Calculated properties

compound & case & method & remark & segregation energy from the same defect in bulk MoSi2 (negative if bound) [eV] \\
\hline
diffusion of the interstitial F along the coincidence interface of tetragonal MoSi2(110) with Si-terminated 3C-SiC(111) & matched at 4:9 surface cells, rotated by 0.1°, SiC strained by -2% and -2.3% & RPBE & the same calculation in r2SCAN missed its lab check; an idealized interface & -4.30 \\
diffusion of the Si self-interstitial along the coincidence interface of tetragonal MoSi2(110) with TiN(001) & coincidence-site match of 6:12 surface cells, θ = 1.7°, TiN strain 2.7%, -3.8% & RPBE & the same calculation in r2SCAN missed its lab check; an idealized interface & -3.50 \\